MgO, Tc_Mg defect, charge 0, spin 1/2, about D4h symmetry, nucleus: Tc with 6 O at 2.15 to 2.21 Å, part of the defect and with the most spin by PBEsol on HSE06 geometries (remark: transition-metal guests' couplings missed their lab check; the orbital term is left out, and may be large) → ⁹⁹Tc Fermi contact coupling -246 MHz, technetium-99 anisotropic hyperfine coupling b (A∥ = a + 2b) -129 MHz
monoclinic Ga2O3, Tc incorporated on the Ga sublattice, charge +1, spin 3/2, on the Ga site with 6 O at a mean 2.00 Å, about Cs symmetry, nucleus: Tc with 6 O at 1.97 to 2.05 Å, part of the defect and with the most spin by DD-PBE0 on HSE06 geometries (remark: transition-metal guests' couplings missed their lab check; the orbital term is left out, and may be large) → ⁹⁹Tc Fermi contact coupling -355 MHz, technetium-99 anisotropic hyperfine coupling b (A∥ = a + 2b) 4.32 MHz
β-Si3N4, Tc_Si defect, charge +1, spin 1, about Cs symmetry, nucleus: Tc with 4 N at 1.83 to 1.92 Å, part of the defect and with the most spin by PBEsol on HSE06 geometries (remark: transition-metal guests' couplings missed their lab check; the orbital term is left out, and may be large) → ⁹⁹Tc Fermi contact coupling -176 MHz, technetium-99 anisotropic hyperfine coupling b (A∥ = a + 2b) 35.0 MHz
ZnO, technetium incorporated on the zinc sublattice, charge +3, spin 1, about C3v symmetry, nucleus: Tc with 5 O at 1.83 to 2.11 Å, part of the defect and with the most spin by r²SCAN on HSE06 geometries (remark: transition-metal guests' couplings missed their lab check; the orbital term is left out, and may be large) → ⁹⁹Tc Fermi contact coupling -315 MHz, technetium-99 anisotropic hyperfine coupling b (A∥ = a + 2b) 57.0 MHz